1. RuCu3Ni5 [#44]: PBEsol energy of mixing from RuNi8 and RuCu8 in the I4/mmm structure 24.20 meV/atom, Poisson's ratio (Hill average) 0.323, longitudinal speed of sound in a polycrystal 5.792 km/s, transverse speed of sound in a polycrystal 2.959 km/s, elastic Debye temperature 442.7 K